First-principles data

With PBE, we obtain for Au3 Cu3 Sn2 (P$\bar{6}$m2) ((0001)-plane biaxial strain: +1%) (remark: doubtful) an energy relative to the unstrained cell of 0.502 meV/atom. Calculations on Al1 Ga1 N1 P1 (P3m1) (+1.2% axial strain in the [11$\bar{2}$0] direction) with PET-OMat-S (machine-learned potential) yield an energy relative to the unstrained cell of 0.908 meV/atom and a uniaxial stress, positive in tension of 1.538 GPa. With GFN1-xTB (tight binding), we obtain for ordered Ge$_{0.375}$Si$_{0.625}$ (Cmm2) (+0.8% axial strain in the [010] direction) an energy relative to the unstrained cell of 0.485 meV/atom and a uniaxial stress, positive in tension of 0.856 GPa. Calculations on La1 Mn1 Si2 (Cmcm) ((100) in-plane biaxial strain of +3.6%, no out-of-plane cell relaxation) with SevenNet-l3i5 (machine-learned potential) yield an energy relative to the unstrained cell of 27.66 meV/atom and a mean in-plane stress, positive in tension of 5.969 GPa. With MACE-MPA-0 (machine-learned potential), we obtain for a 2D sheet of O2 Pb1 Sn1 (uniaxially strained by -0.75% along a shortest lattice vector) an energy relative to the unstrained cell of 0.007 meV/atom and a uniaxial stress, positive in tension of -0.010 N/m. Calculations on Co1 Cu1 (P$\bar{6}$m2) ((10$\bar{1}$0) in-plane biaxial strain of +2.25%, no out-of-plane cell relaxation) with MEAM (force field) yield an energy relative to the unstrained cell of 14.79 meV/atom and a mean in-plane stress, positive in tension of 8.531 GPa. With vdW-DF, we obtain for ordered Zr$_{0.5}$Ti$_{0.5}$O$_{2}$ (Cmmm) (+2% axial strain in the [100] direction) an energy relative to the unstrained cell of 4.788 meV/atom and a uniaxial stress, positive in tension of 6.147 GPa. With PET-OMAD-S (machine-learned potential), we obtain for In5P2As3 (R3m) (+1.5% biaxial strain in the (11-20) plane) an energy relative to the unstrained cell of 4.089 meV/atom and a mean in-plane stress, positive in tension of 1.607 GPa. Calculations on Mo1 S2 Se2 W1 (P$\bar{6}$m2) ((0001) in-plane biaxial strain of +3%, no out-of-plane cell relaxation) with r2SCAN+rVV10 yield an energy relative to the unstrained cell of 27.20 meV/atom and a mean in-plane stress, positive in tension of 7.175 GPa. Calculations on Mg2Cd4ZnS7 (R-3m) (+2% biaxial strain in the (0001) plane) with PET-OMAD-S (machine-learned potential) yield an energy relative to the unstrained cell of 6.311 meV/atom and a mean in-plane stress, positive in tension of 2.663 GPa. With PET-MAD-S 1.6 (machine-learned potential), we obtain for As1 In8 P6 Sb1 (Cm) (+2.25% [001]/[010] shear strain) an energy relative to the unstrained cell of 1.422 meV/atom and a shear stress of 0.721 GPa. Calculations on fluorite cadmium fluoride (Fm$\bar{3}$m) ((111)-plane biaxial strain: -1%) with PBE yield an energy relative to the unstrained cell of 0.850 meV/atom and a mean in-plane stress, positive in tension of -0.849 GPa. With GFN1-xTB (tight binding), we obtain for ordered Ga$_{1.5}$Al$_{0.5}$O$_{3}$ (R3) ((0001)-plane biaxial strain: +1.6%) an energy relative to the unstrained cell of 4.761 meV/atom and a mean in-plane stress, positive in tension of 4.565 GPa. With PET-OMAD-S+D3(BJ) (machine-learned potential), we obtain for LiAg3O2 (Ibam) (+2.25% shear strain between [010] and [001]) an energy relative to the unstrained cell of 0.585 meV/atom and a shear stress of 0.639 GPa. With PW91, we obtain for BaPI (Cc) (+0.8% biaxial strain in the (010) plane) an energy relative to the unstrained cell of 0.652 meV/atom and a mean in-plane stress, positive in tension of 0.348 GPa. With PET-OMAD-S (machine-learned potential), we obtain for Ba1 O6 Pb1 Zr2 (P4/mmm) (-1.6% axial strain in the [001] direction) an energy relative to the unstrained cell of 3.363 meV/atom and a uniaxial stress, positive in tension of -4.768 GPa.